r²SCAN+rVV10 gives a free-standing (100)-cut slab of CaF₂-type CeO$_2$ (Fm-3m) containing 6 cation planes (with 1 × (2 N in place of 3 O) per side per cell, in-plane cell area 29 Å²) (remark: not checked against measurements; the k-mesh can miss a band edge) an average ionization potential of the two surfaces of 4.90 eV, a χ (mean of both faces) of 3.35 eV and a calculated band gap (counting any surface states) of 1.54 eV.